Calculated properties

Crystal, Space group, System, Functional, Remark, Result, expt.
orthorhombic NiAuSn8, C222, -, SevenNet-0 (machine-learned potential), without LO-TO splitting, ω_max(Γ) 149 1/cm, -
1T-SnS2, -, "ultrathin sheet, 2-layer slab", HSE06@PBE, -, calculated electronic band gap 2.38 eV, SnS2 (P-3m1): band gap = 2.27 eV (monolayer)